crystal, system, theory, remark, result
"monoclinic (P21/c) HfO2 with Ce on 12.5% of the cation sites, with the dopants clustered on neighbouring sites", "stress-free, Hf28Ce4O64 cell", HSE, -, "⟨ε^S⟩, static relative permittivity 18.9; minimum principal value of the static relative permittivity tensor at fixed strain 16.3; intermediate principal value of the clamped static dielectric tensor 19.2; largest principal low-frequency dielectric constant, clamped (fixed strain) 21.3"
monoclinic (P21/c) ZrO2 with Y on 6.25% of the cation sites and compensating vacancies on 1.56% of the O sites, "clamped to the polar phase's (001) plane at +2% biaxial strain, in its own lowest orientation, one quasi-random Zr30Y2O63 cell", r²SCAN, not checked against measurements, "⟨ε^S⟩, static relative permittivity 19.7; static relative permittivity perpendicular to the film, strain fixed, long and twofold axes in-plane 21.9; direction-averaged optical permittivity 4.74; minimum principal value of the static relative permittivity tensor at fixed strain 17.0; intermediate principal value of the clamped static dielectric tensor 20.1; largest principal low-frequency dielectric constant, clamped (fixed strain) 22.0"